* S on Si's site near the interface of pseudomorphic Si0.75Ge0.25 on Si(001), 2.1 Å into the Si0.75Ge0.25 from interface 1, at a site bonded to 4 Si: hybrid DFT (HSE06) (remark: one site in one model; shallow levels aren't counted) stable defect charge at EF − EV = 0, with EV that of Si0.75Ge0.25 2 e, q (EF at Si0.75Ge0.25 CBM) 0.00 e
* a Si vacancy with added 3 H near the interface of SiO2 on Si0.75Ge0.25(001) strained to Si, 3.5 Å into the Si0.75Ge0.25 from interface 1: hybrid DFT (HSE06) (remark: one site in one model; shallow levels aren't counted) stable defect charge at EF − EV = 0, with EV that of Si0.75Ge0.25 0.00 e, q (EF at Si0.75Ge0.25 CBM) -1 e